DFT results

With r2SCAN+rVV10 and HSE06, we obtain for CuC2S2O6F6 (space group P-1) a vibrational frequency with the highest IR intensity of 1170 cm^-1, an integrated intensity of the strongest infrared absorption band of 2102 km/mol, an IR intensity summed over all modes of 7404 km/mol and a maximum polar LO phonon wavenumber of 1337 cm^-1.

With r2SCAN meta-GGA, we obtain for the potassium copper hafnium sulfide KCuHfS3 (space group No. 63) a vibrational frequency with the highest IR intensity of 150 cm^-1, an integrated intensity of the strongest infrared absorption band of 1015 km/mol, an IR intensity summed over all modes of 2536 km/mol and a maximum polar LO phonon wavenumber of 325 cm^-1.

Calculations on LaIrF6 (space group Fm-3m) with r2SCAN meta-GGA yield a vibrational frequency with the highest IR intensity of 494 cm^-1, an integrated intensity of the strongest infrared absorption band of 2638 km/mol, an IR intensity summed over all modes of 3013 km/mol and a maximum polar LO phonon wavenumber of 606 cm^-1.

Calculations on Ca4BiNTe (space group Cmcm) with r2SCAN+rVV10 and r2SCAN yield a vibrational frequency with the highest IR intensity of 373 cm^-1, an integrated intensity of the strongest infrared absorption band of 1405 km/mol, an IR intensity summed over all modes of 5229 km/mol and a maximum polar LO phonon wavenumber of 440 cm^-1.

With r2SCAN meta-GGA, we obtain for MgZn7O8 (space group Cm) a vibrational frequency with the highest IR intensity of 382 cm^-1, an integrated intensity of the strongest infrared absorption band of 2397 km/mol, an IR intensity summed over all modes of 8034 km/mol and a maximum polar LO phonon wavenumber of 604 cm^-1.

With r2SCAN meta-GGA, we obtain for PdZnTeO6 (space group No. 163) a vibrational frequency with the highest IR intensity of 530 cm^-1, an integrated intensity of the strongest infrared absorption band of 3201 km/mol, an IR intensity summed over all modes of 5385 km/mol and a maximum polar LO phonon wavenumber of 694 cm^-1.

With r2SCAN meta-GGA, we obtain for actinium oxybromide (space group No. 129) a vibrational frequency with the highest IR intensity of 281 cm^-1, an integrated intensity of the strongest infrared absorption band of 1143 km/mol, an IR intensity summed over all modes of 1655 km/mol and a maximum polar LO phonon wavenumber of 500 cm^-1.

Calculations on the strontium silver zirconium sulfide Sr2Ag2ZrS5 (space group No. 12) with r2SCAN meta-GGA yield a vibrational frequency with the highest IR intensity of 141 cm^-1, an integrated intensity of the strongest infrared absorption band of 1216 km/mol, an IR intensity summed over all modes of 5434 km/mol and a maximum polar LO phonon wavenumber of 346 cm^-1.

With r2SCAN meta-GGA, we obtain for Dy3TaO7 (space group C2221) a vibrational frequency with the highest IR intensity of 291 cm^-1, an integrated intensity of the strongest infrared absorption band of 1442 km/mol, an IR intensity summed over all modes of 11542 km/mol and a maximum polar LO phonon wavenumber of 893 cm^-1.

Calculations on the magnesium iridium oxide Mg3IrO6 (space group No. 148) with r2SCAN and HSE06 yield a vibrational frequency with the highest IR intensity of 619 cm^-1, an integrated intensity of the strongest infrared absorption band of 2881 km/mol, an IR intensity summed over all modes of 9882 km/mol and a maximum polar LO phonon wavenumber of 786 cm^-1.

With r2SCAN and HSE06, we obtain for SrMn2P2 (space group I4/mmm) a vibrational frequency with the highest IR intensity of 293 cm^-1, an integrated intensity of the strongest infrared absorption band of 1056 km/mol, an IR intensity summed over all modes of 1642 km/mol and a maximum polar LO phonon wavenumber of 337 cm^-1.

With r2SCAN meta-GGA, we obtain for β-NaLiSO4 (space group P31c) a vibrational frequency with the highest IR intensity of 1113 cm^-1, an integrated intensity of the strongest infrared absorption band of 982 km/mol, an IR intensity summed over all modes of 3261 km/mol and a maximum polar LO phonon wavenumber of 1217 cm^-1.

Calculations on the magnesium zinc selenide MgZnSe2 (space group No. 26) with r2SCAN+rVV10 and r2SCAN yield a vibrational frequency with the highest IR intensity of 289 cm^-1, an integrated intensity of the strongest infrared absorption band of 167 km/mol, an IR intensity summed over all modes of 922 km/mol and a maximum polar LO phonon wavenumber of 336 cm^-1.

Calculations on wurtzite-derived zinc silicon nitride with r2SCAN meta-GGA yield a vibrational frequency with the highest IR intensity of 702 cm^-1, an integrated intensity of the strongest infrared absorption band of 536 km/mol, an IR intensity summed over all modes of 4161 km/mol and a maximum polar LO phonon wavenumber of 1022 cm^-1.

With r2SCAN+U and HSE06, we obtain for UPO4Cl (space group No. 63) a vibrational frequency with the highest IR intensity of 1091 cm^-1, an integrated intensity of the strongest infrared absorption band of 1858 km/mol, an IR intensity summed over all modes of 7415 km/mol and a maximum polar LO phonon wavenumber of 1215 cm^-1.

Calculations on the yttrium scandium indium selenide Y2ScIn3Se6 (space group No. 12) with r2SCAN+rVV10 and r2SCAN yield a vibrational frequency with the highest IR intensity of 159 cm^-1, an integrated intensity of the strongest infrared absorption band of 947 km/mol, an IR intensity summed over all modes of 4689 km/mol and a maximum polar LO phonon wavenumber of 256 cm^-1.

With r2SCAN+U and HSE06, we obtain for the yttrium iron chromium oxide Y2FeCrO6 (space group No. 14) a vibrational frequency with the highest IR intensity of 413 cm^-1, an integrated intensity of the strongest infrared absorption band of 1132 km/mol, an IR intensity summed over all modes of 9682 km/mol and a maximum polar LO phonon wavenumber of 697 cm^-1.

With r2SCAN meta-GGA, we obtain for ilmenite-type calcium stannate a vibrational frequency with the highest IR intensity of 440 cm^-1, an integrated intensity of the strongest infrared absorption band of 1091 km/mol, an IR intensity summed over all modes of 3327 km/mol and a maximum polar LO phonon wavenumber of 650 cm^-1.

With r2SCAN and HSE06, we obtain for rubidium ruthenate (space group No. 62) a vibrational frequency with the highest IR intensity of 791 cm^-1, an integrated intensity of the strongest infrared absorption band of 607 km/mol, an IR intensity summed over all modes of 2354 km/mol and a maximum polar LO phonon wavenumber of 859 cm^-1.

Calculations on the strontium calcium selenide SrCa5Se6 (space group No. 12) with r2SCAN+rVV10 and r2SCAN yield a vibrational frequency with the highest IR intensity of 179 cm^-1, an integrated intensity of the strongest infrared absorption band of 966 km/mol, an IR intensity summed over all modes of 3376 km/mol and a maximum polar LO phonon wavenumber of 264 cm^-1.

With r2SCAN meta-GGA, we obtain for ordered inverse spinel magnesium indium oxide (space group No. 91) a vibrational frequency with the highest IR intensity of 539 cm^-1, an integrated intensity of the strongest infrared absorption band of 818 km/mol, an IR intensity summed over all modes of 4415 km/mol and a maximum polar LO phonon wavenumber of 668 cm^-1.

Calculations on Cs4Au6S5 (space group P31m) with r2SCAN+rVV10 and r2SCAN yield a vibrational frequency with the highest IR intensity of 306 cm^-1, an integrated intensity of the strongest infrared absorption band of 230 km/mol, an IR intensity summed over all modes of 905 km/mol and a maximum polar LO phonon wavenumber of 357 cm^-1.

Calculations on Ag2NiAlF7 (space group Imma) with r2SCAN+U and HSE06 yield a vibrational frequency with the highest IR intensity of 544 cm^-1, an integrated intensity of the strongest infrared absorption band of 462 km/mol, an IR intensity summed over all modes of 2815 km/mol and a maximum polar LO phonon wavenumber of 682 cm^-1.

With r2SCAN meta-GGA, we obtain for the lanthanum palladium oxide La2Pd2O5 (space group No. 84) a vibrational frequency with the highest IR intensity of 339 cm^-1, an integrated intensity of the strongest infrared absorption band of 1398 km/mol, an IR intensity summed over all modes of 5874 km/mol and a maximum polar LO phonon wavenumber of 592 cm^-1.